Computed values

MnNiTe2 [R-3m], (11-20) surface, 5.7 Å film / PBEsol / surface energy: 0.7 J/m2
ThCr2Si2-type CeNi2As2, (100)-oriented surface, 8.0 Å film / PBEsol / surface energy: 1.4 J/m2